Computed values

Crystal; Space group; Functional; Result
tetragonal NbTiSi₂As₂; #99; r²SCAN; "imaginary part of the interband dielectric function at 3 eV 25; imaginary part of the interband dielectric function at 5 eV 15"
SrCa2Ga6; P6/mmm; r²SCAN; "imaginary part of the interband dielectric function at 0.5 eV 16; imaginary part of the interband dielectric function at 0.75 eV 17; imaginary part of the interband dielectric function at 1 eV 17; imaginary part of the interband dielectric function at 1.25 eV 11; imaginary part of the interband dielectric function at 1.5 eV 6.4; imaginary part of the interband dielectric function at 2 eV 21"
NbPdCu4; F-43m; r²SCAN; "imaginary part of the interband dielectric function at 0.5 eV 41; imaginary part of the interband dielectric function at 0.75 eV 56; imaginary part of the interband dielectric function at 1 eV 53; imaginary part of the interband dielectric function at 1.25 eV 37; imaginary part of the interband dielectric function at 1.5 eV 38; imaginary part of the interband dielectric function at 2 eV 21"
monoclinic GaIn₄Mg; #12; r²SCAN; "imaginary part of the interband dielectric function at 0.5 eV 164; imaginary part of the interband dielectric function at 0.75 eV 123; imaginary part of the interband dielectric function at 1 eV 84; imaginary part of the interband dielectric function at 1.25 eV 54; imaginary part of the interband dielectric function at 1.5 eV 36; imaginary part of the interband dielectric function at 2 eV 15"